First-principles data

| Compound | Space group | System | lab value | Method | Remark | Electron affinity [eV] |
|---|---|---|---|---|---|---|
| Cl3 I1 Pd1 Rb2(110) surface | No. 38 | film thickness 10.3 Å | - | DFT (r2SCAN) | - | 3.94 |
| Cu2 Hg1 S3 Se1 Si1(010) surface | No. 8 | film thickness 11.6 Å | - | MS0 | - | 4.66 |
| RhBr3 | - | Te substituting for Br in a sheet, 1 in 24 | - | hybrid DFT (HSE06) | doubtful | 5.15 |
| Ga6Te2Se3S | Cm | sheet, 2 layers | - | rev-vdW-DF2 | doubtful | 4.42 |
| CdZn4S2Se3 | Imm2 | (100) surface, 5.9 Å film | - | DFT-PBEsol | - | 3.82 |
| Mg2 Se1 Te1(110) surface | No. 122 | film thickness 17.5 Å | - | hybrid DFT (HSE06) | - | 3.15 |
| Ca2 Cd1 O3(001) surface | No. 71 | film thickness 20.0 Å | - | DFT (r2SCAN) | - | 1.57 |
| Ge1 Si4(001) surface | No. 141 | slab thickness 13.7 Å, H-passivated | - | DFT-PBEsol | - | 4.03 |
| Bi1 Fr1 Zn1(11-20) surface | No. 187 | film thickness 7.0 Å | - | hybrid DFT (HSE06) | - | 2.61 |
| Cd2 Se1 Te1(010) surface | No. 8 | film thickness 11.1 Å | - | DFT (r2SCAN) | - | 4.00 |
| LiIO3 | P63 | (10-10) surface, 9.4 Å film | - | SCAN | - | 2.57 |
| In2 Sb2 Se3 Te3 | No. 12 | two-dimensional crystal, thickness of 2 layers | - | r2SCAN+D4+SOC | - | 4.74 |
| Cs2 I6 Th1(111) surface | No. 225 | film thickness 6.9 Å | - | hybrid DFT (HSE06) | - | 2.35 |
| P1 S4 Sc1 | - | titanium incorporated on the scandium sublattice in a sheet, 1 out of 6 | - | r2SCAN+rVV10 | - | 4.63 |
| PbSnSTe | P21/m | (010) surface, 4.3 Å film | - | TASK | - | 2.69 |
| S2 Se2 Ti1 Zr1 | No. 10 | two-dimensional crystal, thickness of 2 layers | - | r2SCAN+D3(BJ) | - | 5.70 |
| Ba1 S4 Ti1(110) surface | No. 15 | film thickness 12.7 Å | - | optB86b-vdW | - | 3.62 |
| BiSe2 | C2/m | sheet, 3 layers | - | TASK | - | 3.30 |
| TiSnS4 | P21/c | (001) surface, 12.2 Å film | - | r2SCAN+SOC | - | 5.35 |
| Pd2 Se3 | No. 63 | two-dimensional crystal, thickness of 2 layers | - | rVV10 | - | 4.72 |
| Rb1 Sb1 Sr1(100) surface | No. 129 | film thickness 8.4 Å | - | rSCAN | - | 2.55 |
| As1 Ba3 Na3 Sb2 | - | thin (10-10)-oriented layer, ~7 Å thick, indexed on the ordered crystal's axes | - | mBEEF | - | 2.47 |
| O2 Sn1(001) surface | No. 227 | film thickness 6.7 Å | O2 Sn1 (P42/mnm): electron affinity = 4.8 eV | DFT (LDA) | - | 5.32 |
| Pt1 S1 Se1 | No. 8 | two-dimensional crystal, thickness of 2 layers | - | optB88-vdW | doubtful | 4.88 |